Compound, Space group, Method, Result
thulium copper oxide (TmCuO₃), "Pnma, No. 62", an independent-particle absorption spectrum (r2SCAN+U+rVV10), theoretical maximum solar cell efficiency for a film 30 nm thick 25.0 %
O₅₀P₂W₁₅(0001) surface, "R-3, No. 148", DFT-r2SCAN, surface energy σ 0.1 J m⁻²
lithium zinc vanadium oxide (LiZnVO₄), "R-3, No. 148", r2SCAN+U, heat of formation -2.3 eV per atom
rubidium zinc indium oxide (RbZn₂InO₄), "R-3m, No. 166", DFT-HSE06, calculated minimum direct band gap 3.02 eV; crystal density 5.98 g/cc; formation energy ΔEcp relative to the most competing phases 26 meV/atom